First-principles data

* GeHfO4 (I41/amd), (110) surface plane, 11.8 Å thick layer: r2SCAN ionization energy 8.13 eV
* As4Hg2SiSn (I-4), (100) surface plane, 12.0 Å thick layer: PBEsol ionization energy 4.99 eV
* HfMoNi6 (P-6m2): r2SCAN DOS within ~0.4 eV of EF 0.692 states/eV per atom
* Zr3ZnIn2 (P4/mmm), Pb substituting for In, 1 in 18: r2SCAN substitution energy E_sub 0.45 eV
* Hf2S4Se2Zr (C2), free-standing 2D crystal, 3L: r2SCAN+D3(BJ) (remark: doubtful) electron effective mass 0.47 m₀
* Ca4LaSe5 (calcium lanthanum selenide) (I4/mmm), neutral missing calcium atom (v(Ca)) (site 2 of 2), relative to the pure elements, supercell of 30 atoms: r2SCAN ΔEf 2.44 eV
* Na2US3 (sodium uranium sulfide) (C2/m), (010) surface plane, 17.8 Å thick layer: r2SCAN EA 3.87 eV
* LiLa2FeO6 (lithium lanthanum iron oxide) (R-3), lithium-site bismuth (Bi(Li)), site fraction 1/4: PBEsol (remark: not the ground state) substitution energy E_sub 3.85 eV
* La-Ru-Sn compound La5RuSn2 (Pbam), (010) surface plane, 18.7 Å thick layer: HSE06 (remark: doubtful: it includes the strain energy of another functional's geometry) E_surf 0.84 J/m2
* Pt-Ni-Cu-Al compound Pt3Ni2CuAl6 (P2/m): PBEsol DOS within ~0.4 eV of EF 0.347 states/eV per atom
* Pd-Sn-Bi compound Pd9Sn2Bi (P4/mmm), tin-site aluminum (Al(Sn)), site fraction 1/4: AM05 (remark: doubtful: the average over energy may be far from the value at the Fermi level itself, and can even change the other way) DOS within ~0.4 eV of EF 0.327 states/eV per atom
* Ba4Ag2Ga (R-3m), neutral Ga vacancy, 28-atom cell, from the pure elements: SevenNet-l3i5 (machine-learned potential) ΔEf 0.47 eV
* SrIr2Si2 (strontium iridium silicide) (I4/mmm), neutral missing silicon atom (v(Si)), relative to the pure elements, supercell of 45 atoms: r2SCAN ΔEf 3.39 eV
* Mn-Cu-In compound MnCuIn2 (P4/mmm): r2SCAN bulk elastic modulus 70 GPa
* BaCa3Pd (P63/mmc), (10-10) surface, 21.1 Å film: HSE06 WF 2.51 eV
* Mg2HgSe3 (Cc), Cd substituting for Hg, 1 in 6: PBEsol+D3 (remark: doubtful: it includes the strain energy of another functional's geometry) substitution energy E_sub -0.70 eV
* Ba3Cs2Cu2S10Sb2 (P-1), antimony-site germanium (Ge(Sb)), site fraction 1/4: AK13 calculated widest band gap in the vicinity of the Fermi level 1.637 eV, calculated E_gap (HOMO-LUMO) 0.146 eV
* TlMo2O2Cl7 (P-1), Sc substituting for Mo (5-fold site), 1 in 8: LDA total spin magnetic moment of the cell 5 μB, largest atomic spin magnetic moment 0.704 μB
* Zr-Ti-Co compound ZrTi4Co (P4/mmm): EAM (force field) volume per atom 17.4 A^3/atom
* CaCoF4 (calcium cobalt fluoride) (I41/a), (001) surface plane, 10.9 Å thick layer: r2SCAN ionization energy 5.81 eV
* Nb3B2 (niobium boride) (P4/mbm): v2-sregTM DOS within ~0.4 eV of EF 0.311 states/eV per atom
* TlMnSbI6 (P312), (11-20) surface, 15.0 Å film: HISS ionization energy 6.87 eV
* Nb-Mo-Ru compound Nb4Mo3Ru2 (P-3m1), (10-10) surface plane, 7.7 Å thick layer: PET-OMat-S (machine-learned potential) E_surf 2.57 J/m2
* Sc3InO6 (scandium indium oxide) (R-3), scandium-site yttrium (Y(Sc)) (site 1 of 2), site fraction 1/12: PBE0 calculated widest band gap in the vicinity of the Fermi level 6.694 eV, calculated E_gap (HOMO-LUMO) 6.694 eV